{"compound": "cubic scandia", "space_group": "Ia-3", "system": "K atom occupying a Sc lattice site, 8a site, CN = 6 (O), d_avg = 2.12 Å", "method": "r2SCAN with HSE06 band edges", "remark": "a further charge may be stable", "upper limit of the stable charge-state range [e]": 0.00, "lowest thermodynamically stable charge state [e]": -2}
{"compound": "amorphous In-Ga-Zn oxide (In:Ga:Zn = 3:1:1)", "system": "O atom (bonded to 3 In and 1 Zn at 2.16 to 2.22 Å), defect-free, quenched sample 5", "method": "HSE06 on r2SCAN geometries", "remark": "such values missed their lab check; a learned potential made the glass", "¹⁷O quadrupolar coupling constant C_Q [MHz]": -3.22}